DFT results

We ran HSE06-D3(BJ) on r²SCAN+rVV10 geometries on monolayer HfS2 on a polar monolayer of CuInP2S6 (√3×√3 on 1×1 cells, rotated by 30°, the polar layer strained to fit, the polar layer's dipole away from HfS2, which lies on its side without the Cu) (remark: not checked against measurements) and found that its V(top vacuum) − V(bottom vacuum) is -0.514 V. When an InSe monolayer on a polar single-layer α-In<sub>2</sub>Se<sub>3</sub> substrate (1×1 InSe on the tetrahedral side of a 1×1 polar layer strained to match, P toward InSe) is calculated with HSE06-D3(BJ) on r²SCAN+rVV10 geometries (remark: not checked against measurements), the V(top vacuum) − V(bottom vacuum) is 1.404 V. We ran HSE06-D3(BJ) on r²SCAN+rVV10 geometries on a bilayer heterojunction with a WS<sub>2</sub> top layer and a polar CuInP<sub>2</sub>S<sub>6</sub> bottom layer (2×2 on 1×1 unit cells, mismatch taken up by the polar layer, its dipole directed away from WS<sub>2</sub>, which is on the side opposite the Cu atoms) (remark: not checked against measurements) and found that its V(top vacuum) − V(bottom vacuum) is -0.492 V. We ran HSE06-D3(BJ) on r²SCAN+rVV10 geometries on a bilayer heterojunction with a WS<sub>2</sub> top layer and a polar CuInP<sub>2</sub>Se<sub>6</sub> bottom layer (2×2 WS<sub>2</sub> on the Cu side of a 1×1 polar layer strained to match, P toward WS<sub>2</sub>) (remark: not checked against measurements) and found that its V(top vacuum) − V(bottom vacuum) is 0.369 V. We ran HSE06-D3(BJ) on r²SCAN+rVV10 geometries on a bilayer heterojunction with a GaS top layer and a polar CuInP<sub>2</sub>S<sub>6</sub> bottom layer (√3×√3/1×1 supercell, twist angle 30°, polar layer strained to match, its polarization pointing toward GaS, which is on its Cu side) (remark: not checked against measurements) and found that its V(top vacuum) − V(bottom vacuum) is 0.584 V. When a monolayer of BN atop a polar Ga<sub>2</sub>Se<sub>3</sub> monolayer isostructural with α-In<sub>2</sub>Se<sub>3</sub> (√7×√7 on √3×√3 cells, rotated by 11°, the polar layer strained to fit, the polar layer's dipole away from BN, which lies on its sixfold side) is calculated with HSE06-D3(BJ) on r²SCAN+rVV10 geometries (remark: not checked against measurements), the V(top vacuum) − V(bottom vacuum) is -1.128 V. We ran HSE06-D3(BJ) on r²SCAN+rVV10 geometries on monolayer H-WTe2 on a polar monolayer of α-In2Se3 (2×2 on √3×√3 cells, rotated by 30°, the polar layer strained to fit, the polar layer's dipole towards H-WTe2, which lies on its fourfold side) (remark: not checked against measurements) and found that its V(top vacuum) − V(bottom vacuum) is 1.425 V. When a monolayer of MoS<sub>2</sub> atop a polar Al<sub>2</sub>Se<sub>3</sub> monolayer isostructural with α-In<sub>2</sub>Se<sub>3</sub> (cells: 2×2 on √3×√3, twist: 30°, polar layer: strained to match, dipole toward MoS<sub>2</sub>, fourfold side at the interface) is calculated with HSE06-D3(BJ) on r²SCAN+rVV10 geometries (remark: not checked against measurements), the V(top vacuum) − V(bottom vacuum) is 1.950 V. When a bilayer heterojunction with a MoS<sub>2</sub> top layer and a polar CuInP<sub>2</sub>S<sub>6</sub> bottom layer (2×2 MoS<sub>2</sub> on the Cu side of a 1×1 polar layer strained to match, P toward MoS<sub>2</sub>) is calculated with HSE06-D3(BJ) on r²SCAN+rVV10 geometries (remark: not checked against measurements), the V(top vacuum) − V(bottom vacuum) is 0.495 V. We ran HSE06-D3(BJ) on r²SCAN+rVV10 geometries on a monolayer of PtSe<sub>2</sub> atop a polar Ga<sub>2</sub>S<sub>3</sub> monolayer isostructural with α-In<sub>2</sub>Se<sub>3</sub> (1×1 stacked on 1×1, lattice mismatch accommodated by straining the polar layer, polarized away from PtSe<sub>2</sub> with its sixfold-coordinated side in contact) (remark: not checked against measurements) and found that its V(top vacuum) − V(bottom vacuum) is -1.633 V. When a bilayer heterojunction with a BN top layer and a polar CuBiP<sub>2</sub>Se<sub>6</sub> bottom layer (√7×√7/1×1 supercell, twist angle 19°, polar layer strained to match, its polarization pointing toward BN, which is on its Cu side) is calculated with HSE06-D3(BJ) on r²SCAN+rVV10 geometries (remark: not checked against measurements), the V(top vacuum) − V(bottom vacuum) is 0.440 V. We ran HSE06-D3(BJ) on r²SCAN+rVV10 geometries on monolayer GaSe on a polar monolayer of α-In2Se3-type Ga2Se3 (1×1 on 1×1 cells, the polar layer strained to fit, the polar layer's dipole towards GaSe, which lies on its fourfold side) (remark: not checked against measurements) and found that its V(top vacuum) − V(bottom vacuum) is 1.332 V. When a heterostructure of GaSe-type monolayer AlTe on polar monolayer α-In<sub>2</sub>Se<sub>3</sub> (1×1 on 1×1 cells, the polar layer strained to fit, the polar layer's dipole towards GaSe-type AlTe, which lies on its fourfold side) is calculated with HSE06-D3(BJ) on r²SCAN+rVV10 geometries (remark: not checked against measurements), the V(top vacuum) − V(bottom vacuum) is 1.453 V.